Simulation summary

Q: What does PBEsol give for an Ir atom occupying a Ga lattice site in V<sub>2</sub>GaC (No. 194) (12.5% Ir doping)?
A: The D(E) averaged from about 0.4 eV below to about 0.4 eV above E<sub>F</sub> is 0.551 states/eV per atom.

Q: What does r²SCAN give for a neutral Al-on-Zr antisite defect in Zr<sub>2</sub>TiAl<sub>3</sub> (No. 194) (36 atoms per supercell)?
A: The avg. 1NN radial relaxation around the defect (+ outward, − inward) is 0.021 angstrom and the largest host-atom relaxation distance is 0.104 angstrom.

Q: What does r2SCAN+SOC give for the (101) surface of BaAlSiF (P4/nmm) (11.5 Å film) (remark: doubtful: it includes the strain energy of another functional's geometry)?
A: The surface formation energy is 0.7 J m⁻².

Task: estimate the r²SCAN result for BaSrPtSi (No. 160).
Answer: unit cell dimension a 4.326 angstrom, cell length c 25.95 angstrom, ρ 5.306 g/cm3, mean nearest-neighbor separation 2.880 angstrom and shortest interatomic distance 2.498 angstrom

Q: What does r²SCAN give for the (10-10) facet of CaNi<sub>2</sub>Ga (No. 194) (10.6-Å-thick slab)?
A: The mean nearest-neighbor separation is 2.463 angstrom, the z<sub>max</sub> − z<sub>min</sub> of the slab's atomic positions is 9.156 angstrom and the shortest interatomic distance is 2.317 angstrom.

Q: What does HSE06 give for an Ir atom occupying a Lu lattice site in LuTaO<sub>4</sub> (No. 13) (on 1 of 4 sublattice sites) (remark: doubtful: the result may have an error that comes from the set-up or the analysis)?
A: The average nearest-neighbor distance at the 8-coordinate dopant site is 2.335 angstrom.

Q: What does r2SCAN+rVV10 give for S substituting for F (site 1 of 2) in Cd4OF6 (P42/nmc) (1 in 24)?
A: The net magnetic moment of the simulation cell (spin only) is 1 Bohr magnetons and the maximum local spin moment is 0.528 Bohr magnetons.

Q: What does PBEsol give for a Zn atom occupying an Al lattice site in Nb<sub>3</sub>Mo<sub>3</sub>PtAl (No. 146) (on 1 of 4 sublattice sites)?
A: The D(E) averaged from about 0.4 eV below to about 0.4 eV above E<sub>F</sub> is 1.061 states/eV per atom.

Q: What does HSE06 give for the (11-20) facet of Co<sub>3</sub>Al<sub>4</sub> (No. 160) (5.4-Å-thick slab) (remark: doubtful)?
A: The workfunction is 4.1 eV.

Task: estimate the WC result for a neutral vacant Zn site in ZnAs<sub>2</sub> (No. 98) (24-atom host supercell, As-rich regime).
Answer: formation energy E<sub>f</sub> 1.8 eV

Q: What does PBEsol+D3(BJ) give for a neutral native Mg interstitial in Mg<sub>2</sub>Au (No. 62) (24-atom host supercell, Mg-rich regime) (remark: doubtful: it includes the strain energy of another functional's geometry)?
A: The formation energy E<sub>f</sub> is 1.0 eV.

Q: What does PBEsol give for the (10-11) facet of Cr<sub>2</sub>Rh<sub>2</sub>C (No. 166) (7.0-Å-thick slab)?
A: The mean nearest-neighbor separation is 2.170 angstrom, the z<sub>max</sub> − z<sub>min</sub> of the slab's atomic positions is 6.026 angstrom and the shortest interatomic distance is 1.911 angstrom.

Task: estimate the rev-vdW-DF2 result for RuPt<sub>4</sub>Al<sub>2</sub> (No. 107).
Answer: D(E) averaged from about 0.4 eV below to about 0.4 eV above E<sub>F</sub> 0.795 states/eV per atom

Task: estimate the LDA result for the (010) facet of high-pressure orthorhombic FeP<sub>4</sub> (10.1-Å-thick slab).
Answer: calculated energy gap 0.0 eV
Experiment gives bulk FeP4 (monoclinic, P21/c) a band gap of 0.32 eV (300 K, thermal gap, twice the resistivity activation energy, resistivity vs temperature).

Task: estimate the PBEsol result for a neutral Pb-on-S antisite defect (site 4 of 4) in PbSnS<sub>2</sub> (No. 12) (vs. pure elements, 48 atoms/cell).
Answer: formation energy E<sub>f</sub> 2.5 eV

Task: estimate the PET-OMat-S (machine-learned potential) result for HgInPSe (No. 160).
Answer: lowest Γ-point phonon frequency excluding acoustic modes (imaginary reported as negative) 32.03 cm⁻¹

Q: What does HSE06+BSE give for HfGeO<sub>4</sub> (No. 125)?
A: The lowest direct exciton binding energy is 0.762 eV, the energy of the lowest optically active exciton is 5.146 eV, the onset energy of strong light absorption (abs. coeff. 10/μm) is 4.995 eV, the spectral reflectance at 589 nm is 12.97 % and the 589 nm refractive index is 2.126.

Task: estimate the r2SCAN+SOC result for YScPt2 (Fm-3m).
Answer: D(E) averaged from about 0.2 eV below to about 0.2 eV above E<sub>F</sub> 0.537 states/eV per atom and average v<sub>F</sub> 7.066 10⁵ m/s

Q: What does PBEsol+DMFT give for the (110) facet of HfTaMn<sub>2</sub> (No. 123) (6.5-Å-thick slab)?
A: The largest persistent d-electron local moment in the paramagnet is 1.292 Bohr magnetons, the largest instantaneous d-shell magnetic moment is 2.321 Bohr magnetons and the effective mass enhancement is 1.998.

Task: estimate the r2SCAN-L result for PdNiF2 (R-3m).
Answer: D(E) averaged from about 0.2 eV below to about 0.2 eV above E<sub>F</sub> 0.778 states/eV per atom, average v<sub>F</sub> 1.885 10⁵ m/s, spin polarisation near the Fermi level -14.16 % and maximum local spin moment 1.508 Bohr magnetons

Q: What does HSE06 give for a Bi atom occupying a Fe lattice site in Ba<sub>2</sub>FeWO<sub>6</sub> (No. 225) (on 1 of 4 sublattice sites)?
A: The D(E) averaged from about 0.4 eV below to about 0.4 eV above E<sub>F</sub> is 0.082 states/eV per atom, the spin polarisation near the Fermi level is -94.50 %, the net magnetic moment of the simulation cell (spin only) is 11 Bohr magnetons and the maximum local spin moment is 3.611 Bohr magnetons.

Task: estimate the HSE06 result for the (100) facet of Ag<sub>4</sub>Cu (No. 63) (7.9-Å-thick slab) (remark: doubtful: it includes the strain energy of another functional's geometry).
Answer: surface formation energy 0.9 J m⁻²

Task: estimate the r²SCAN result for a neutral vacant Mn site in MnPt<sub>7</sub> (No. 139) (32-atom host supercell, Mn-rich regime).
Answer: formation energy E<sub>f</sub> 2.4 eV

Q: What does SCAN give for Y<sub>2</sub>Lu<sub>2</sub>S<sub>3</sub>O<sub>4</sub> (No. 38) (remark: doubtful: it includes the strain energy of another functional's geometry)?
A: The formation energy per atom is -3.2 eV/atom.

Task: estimate the HSE06 result for Pd substituting for Na in NaAlPb2O6 (R3) (1 in 4) (remark: doubtful: it includes the strain energy of another functional's geometry).
Answer: substitutional energy 3.2 eV

Task: estimate the HISS result for a Ti atom occupying a Sc lattice site (3-fold site) in Sc<sub>3</sub>P<sub>2</sub>Bi (No. 194) (on 1 of 18 sublattice sites).
Answer: D(E) averaged from about 0.4 eV below to about 0.4 eV above E<sub>F</sub> 0.263 states/eV per atom

Task: estimate the r2SCAN-L result for SrLa2P (R3m).
Answer: D(E) averaged from about 0.2 eV below to about 0.2 eV above E<sub>F</sub> 1.470 states/eV per atom and average v<sub>F</sub> 1.834 10⁵ m/s

Q: What does r²SCAN give for neutral B at an interstitial site in Ba<sub>3</sub>Zn<sub>4</sub>Ge<sub>2</sub> (No. 12) (vs. pure elements, 27 atoms/cell)?
A: The formation energy E<sub>f</sub> is 1.9 eV.

Task: estimate the r²SCAN result for Fe<sub>3</sub>Pd<sub>4</sub>Co (No. 139).
Answer: D(E) averaged from about 0.4 eV below to about 0.4 eV above E<sub>F</sub> 0.548 states/eV per atom, spin polarisation near the Fermi level -54.29 % and maximum local spin moment 3.268 Bohr magnetons

Task: estimate the r2SCAN+SOC result for a Rh atom occupying an Ir lattice site in IrPt (No. 129) (on 1 of 16 sublattice sites).
Answer: substitutional energy -0.2 eV

Q: What does HISS give for the (010) surface of InGa3N3As (Cm) (8.7 Å film)?
A: The electron affinity is 4.1 eV.

Task: estimate the HSE06 result for a neutral Sn-on-Ga antisite defect in Mg<sub>3</sub>GaSn<sub>4</sub> (No. 47) (vs. pure elements, 32 atoms/cell) (remark: doubtful: it includes the strain energy of another functional's geometry).
Answer: formation energy E<sub>f</sub> 0.3 eV